Simulation summary

gas-phase NbCl5···AlH(CH3)2 adduct formed prior to ligand exchange to NbHCl4 and Al(CH3)2Cl, singlet
functional: ωB97M-V//ωB97X-D3(BJ)
remark: not checked against measurements
enthalpy at 298 K relative to the separated reactants: -75.5 kJ/mol